Computed values

At the HISS+SOC level, the InSnSb (11-20) surface (P3m1) (8.6 Å film) shows an electron work function of 4.30 eV.

According to r2SCAN+SOC, the CaRh2Ge2 (100) surface (P4/nmm) (6.3 Å film) has an electronic density of states near the Fermi level (within about 0.2 eV) of 0.507 states/eV per atom.

According to DFT-LDA, Y_Lu in Ba2LuWO6 (Fm-3m) (1 in 4) has an electronic density of states near the Fermi level (within about 0.4 eV) of 0.289 states/eV per atom.

According to optB88-vdW, orthorhombic SrCuO2 has an electronic density of states near the Fermi level (within about 0.4 eV) of 0.175 states/eV per atom.

At the DFT (PBEsol) level, the PuOs2Si2 (100) surface (I4/mmm) (6.1 Å film) shows a net magnetization of 1.06 μB per atom.

At the r2SCAN meta-GGA level, Ru_Si in C54 titanium disilicide (1 in 24) shows a lattice parameter along the a axis of 4.795 Å, a b lattice parameter of 8.206 Å, a lattice parameter c of 8.564 Å, an average of the 10 shortest interatomic distances from the doping site of 2.655 Å and a lattice volume change on a per-atom basis of 0.573 %.

At the DFT (PBEsol) level, TiNi8 (I4/mmm) shows a calculated band-gap energy of 0.00 eV.

According to DFT (PBEsol), ordered Cs2K0.5Li0.5FeF6 (R-3m) has a calculated E_LUMO − E_HOMO of 1.534 eV.

At the r2SCAN meta-GGA level, ordered Sn0.5Ge1.5C (P3m1) shows an electronic density of states near the Fermi level (within about 0.4 eV) of 0.134 states/eV per atom.

According to HSE06 hybrid DFT, neutral v_Mn (site 3 of 3) in barium manganite (BaMnO3) (R3m) (30-atom cell, from the pure elements) (remark: doubtful: it includes the strain energy of another functional's geometry) has a formation energy of 10.16 eV.

At the r2SCAN meta-GGA level, Re_Nb (12-fold site) in Nb5Te4 (I4/m) (1 in 25) shows a substitutional energy of -0.02 eV.

At the BEEF-vdW level, the Ni2AgCuIn8 (110) surface (P422) (13.9 Å film) shows an electron work function of 4.55 eV.